Simulation summary

When the Hf_Ge defect in zinc-blende Ge₀.₅Si₀.₅ is calculated with DD-RSH-CAM, the dNN(Hf–Si) at q = 0 is 2.52 Å and the displacement of Hf from the lattice site in charge state 0 is 0.93 Å.